Calculations on a short-circuited capacitor of tetragonal P4mm PbZr0.5Ti0.5O3(001) with O-terminated IrO2(101) electrodes (11 cation planes thick, ending in PbO, ordered alloy, rutile IrO2 strained to fit the film, single domain, at the interface that the polarization points away from) with r2SCAN+rVV10 (remark: not checked against measurements; the electrode is strained by up to 5.9%; an interface reacted; the film reconstructed here) yield a 2D density of O(film)···Ir(electrode) close contacts of 6.3 per nm², a shortest O(film)–Ir(electrode) distance of 1.97 Å, a mean separation of film O and electrode Ir atoms in contact across the interface of 2.02 Å, a 2D density of Pb(film)···O(electrode) close contacts of 7.3 per nm², a shortest Pb(film)–O(electrode) distance of 2.37 Å and a mean separation of film Pb and electrode O atoms in contact across the interface of 2.46 Å.
With r2SCAN+rVV10, we obtain for a ferroelectric o-phase (Pca21) Hf0.5Zr0.5O2 (001) layer between two grounded O-terminated IrO2 (100) contacts (8 cation planes thick, ordered alloy, rutile IrO2 strained to fit the film, abrupt single-domain model, polarization counted from cubic fluorite, with 1 O added for each outermost cation at its top interface, polarized away from the top interface, at the interface that the polarization points toward) (remark: not checked against measurements; the film became distorted at an interface; the film reconstructed here) a 2D density of O(film)···Ir(electrode) close contacts of 7.6 per nm², a shortest O(film)–Ir(electrode) distance of 1.90 Å, a mean separation of film O and electrode Ir atoms in contact across the interface of 2.01 Å, a 2D density of Hf(film)···O(electrode) close contacts of 5.0 per nm², a shortest Hf(film)–O(electrode) distance of 2.04 Å and a mean separation of film Hf and electrode O atoms in contact across the interface of 2.13 Å.